First-principles data

Calculations on Pt3 V1 in No. 194 with HSE (remark: doubtful: the run may have ended in a false, metastable or unconverged electronic or spin state) yield a G_Hill of 57.04 GPa, a Young's modulus (Voigt–Reuss–Hill average) of 157.1 GPa and a relative energy vs. the Pm3̄m polymorph of 127.9 meV per atom.